DFT results

crystal & space group & method & result \\
\hline
KOsBr6 & R-3m & r2SCAN+rVV10 & electric field gradient V$_{zz}$ at K -0.77 ×10²¹ V/m²; K-site field-gradient asymmetry parameter 0.00; K NQCC (absolute value) 1.13 MHz; highest K NQR frequency 0.565 MHz; electric field gradient V$_{zz}$ at Br 40.6 ×10²¹ V/m²; Br-site field-gradient asymmetry parameter 0.08 \\
Co$_{2}$ZnBaF$_{8}$ & #2 & r2SCAN+U & antiferromagnetic ordering temperature 5.7 K; T$_{MFA}$ 15 K; Curie–Weiss temperature 4.8 K; spin-wave bandwidth 4.5 meV; spin-wave velocity along the fastest direction 0.57 km/s; min. magnon speed 0.18 km/s \\
SnAuLa$_{3}$Se$_{7}$ & #173 & r2SCAN+rVV10 & band center ε_5s − E$_{VBM}$ of occupied Sn states -8.09 eV; electron occupation of the 5p subshell per tin atom 2.1; electron occupation of the 4p subshell per selenium atom 4.6; band center ε_4p − E$_{VBM}$ of occupied Se states -2.23 eV \\
MnP-type RhGe & - & r²SCAN & 4d-projected local density of states at the Fermi level per eV per rhodium atom 0.52; 4s-projected local density of states at the Fermi level per eV per germanium atom 0.052; 4p-projected local density of states at the Fermi level per eV per germanium atom 0.30 \\